DFT results

r2SCAN+rVV10 run on MAX-phase Ti2AlN (0001) grown on trigonal CaCd2P2 (0001) (remark: this method failed a lab check: work of separation) finished: work of separation = 2.59 J/m²
r2SCAN+rVV10 run on cubic TiN (100) grown on rhombohedral SrCN2 (01-12) (remark: this method failed a lab check: work of separation) finished: work of separation = 0.598 J/m²
r2SCAN+rVV10 run on Pm-3m PrMg(110) on 4H SiC(11-20) (remark: this method failed a lab check: work of separation) finished: work of separation = 2.76 J/m²
r2SCAN+rVV10 run on cubic MgAl2O4 (110) grown on cubic SiGe (110) finished: work of separation = 1.44 J/m², shortest distance across = 1.75 Å, interface dipole = -1.71 eV
r2SCAN+rVV10 run on double perovskite Ca3WO6 (001) grown on cubic Ge (100) finished: work of separation = 1.52 J/m², shortest distance across = 1.86 Å, interface dipole = -2.39 eV
r2SCAN+rVV10 run on P63/mmc Cr2AlC(0001) on Fddd TiSi2(001), fit 2 finished: work of separation = 5.64 J/m², shortest distance across = 2.46 Å, contact potential = 1.17 eV
r2SCAN+rVV10 run on tetragonal Ba2ZrO4 (001) grown on cubic CdSe (110) finished: work of separation = 0.598 J/m², shortest distance across = 2.18 Å, interface dipole = -2.15 eV
r2SCAN+rVV10 run on cubic Si (110) grown on tetragonal Si3Ge (112) [diamond structure (110)] finished: work of separation = 3.55 J/m², shortest distance across = 2.35 Å, interface dipole = 0.0610 eV
r2SCAN+rVV10 run on hexagonal NbN (10-10) grown on cubic YSe (100) finished: work of separation = 1.98 J/m², shortest distance across = 2.46 Å, contact potential = 2.99 eV
r2SCAN+rVV10 run on orthorhombic Sb2S3 (100) grown on tetragonal Tb2O2Te (101) finished: work of separation = 0.447 J/m², shortest distance across = 2.73 Å, interface dipole = 1.10 eV
r2SCAN+rVV10 run on P63/mmc WS2(0001) on C2/m In2Si2O7(110) finished: work of separation = 0.341 J/m², shortest distance across = 2.86 Å, interface dipole = -0.320 eV
r2SCAN+rVV10 run on cubic GaN (110) grown on cubic ScPdSb (110) finished: work of separation = 1.69 J/m², shortest distance across = 2.06 Å, interface dipole = 0.483 eV
r2SCAN+rVV10 run on P63mc AlN(11-20) on C2/c BiVO4(010) finished: work of separation = 2.41 J/m², shortest distance across = 1.80 Å, interface dipole = -0.915 eV
r2SCAN+rVV10 run on trigonal ZrS2 (0001) grown on h-YInO3 (11-20) finished: work of separation = 0.375 J/m², shortest distance across = 2.72 Å, interface dipole = -0.220 eV
r2SCAN+rVV10 run on rhombohedral InSe (0001) grown on rhombohedral NaYS2 (0001) finished: work of separation = 0.293 J/m², shortest distance across = 3.15 Å, interface dipole = 0.771 eV
r2SCAN+rVV10 run on fcc Au (110) grown on wurtz-stannite Cu2HgSiS4 (010) (remark: this method failed a lab check: work of separation) finished: work of separation = 0.909 J/m²